Computed values

## clean hexagonal La2O3(0001), etch step SOCl2(g) → Cl (on 2 La) + SOCl (on 1 La and 1 O), with the surface's La-O formed (SOCl2 breaking its S-Cl bond), 1.20 nm² cell
r2SCAN+rVV10 results
remark: the path starts from an adduct; the saddle covers only a later part of the step
ZPE correction to the activation energy from the adsorbed state: -0.01 eV

## amorphous In-Zn oxide (In:Zn = 2:1), O atom (bonded to 1 In and 2 Zn; 3.16 Å from the defect) at an O vacancy holding one H (charge +1; as H on metal; the missing O was bonded to 3 In and 1 Zn; nearest metals In at 2.0 Å, Zn at 2.2 Å, In at 2.2 Å, In at 2.7 Å and Zn at 3.3 Å)
HSE06 on r2SCAN geometries results
remark: such values missed their lab check; a learned potential made the glass
¹⁷O C_Q: -2.08 MHz

## gaseous AuCl(PMe3), name: chloro(trimethylphosphine)gold
G0W0@ωB97X-D3(BJ)//ωB97X-D3(BJ) results
remark: not checked against measurements
binding energy of occupied level 7, counted from the highest, with levels of like energy grouped: 13.6 eV
binding energy of occupied level 8, counted from the highest, with levels of like energy grouped: 14.7 eV
binding energy of occupied level 9, counted from the highest, with levels of like energy grouped: 15.2 eV
binding energy of occupied level 10, counted from the highest, with levels of like energy grouped: 15.9 eV
binding energy of occupied level 11, counted from the highest, with levels of like energy grouped: 16.4 eV
binding energy of occupied level 12, counted from the highest, with levels of like energy grouped: 19.1 eV

## individual phosphorus atom on otherwise adsorbate-free NiSi(010) (Pnma indexing, smallest lattice constant b)
rev-vdW-DF2 results
remark: not checked against measurements; probably depends on the cell's size; the thin slab distorts; the surface is metastable, as it has a lower form
adatom adsorption energy E_ads (gas-phase atom as zero, negative if bound): -4.781 eV

## amorphous Si3N4 with 4.3 F and 4.3 NH per nm², etch step H(g) → H (on the site's neighbour N), with none of the surface's bonds parted (the first reaction of H• near the Si-N back bond (to *NH) of (*N)2(*NH)SiF), near the site: one N that starts bonded to H at 1.01, Si at 1.69 and Si at 1.71 Å, 1.16 nm² cell
r2SCAN+rVV10 results
remark: this method missed its lab check on barriers; another bond may react more easily; its edge-sharing tetrahedra may be unusually reactive; one patch of a glass that a learned potential made; one site of one small amorphous model; semilocal DFT tends to lower or remove radicals' barriers; the surface is metastable, as it has a lower form
Ea (from the adsorbed state): 0.75 eV
energy of the transition state with respect to the infinitely separated reactants: 0.64 eV
reverse barrier: 1.40 eV
overall activation barrier ΔE‡ (largest uphill difference between any state and a subsequent one): 0.75 eV

## antiparallel bilayer HfS2 sliding from AbC AcB to AbC BaC stacking, at +2% biaxial strain, sites lettered from the bottom, anions in capitals
optB86b-vdW results
remark: not checked against measurements
τ_max for interlayer sliding: 247 MPa

## Ru(0001)-(2×2) with 0.25 ML of O in hcp sites, C atom (in C2H5; bonded to 2 H and C, and to 2 Ru of the surface) of reacted ZnEt2 (split into C2H5Zn (on Ru) and C2H5 (on Ru)), coverage 0.57 per nm²
RPBE ΔSCF on r2SCAN+rVV10 geometries results
remark: its lab check passed, but had no case like this; other products may be lower
C 1s core-level binding energy relative to EF (calibrated against one experimental peak): 283.84 eV

## m-hafnium dioxide, Y–vacancy complex (Y_Hf–V_O), on the O site with 3 Hf neighbours at a mean 2.08 Å, net spin 1 μB at charge 0 and 0 μB at charge -1
r²SCAN results
remark: such energies were too low in their lab check
optical ionization energy (vertical) for electron detrapping from charge -1: 1.68 eV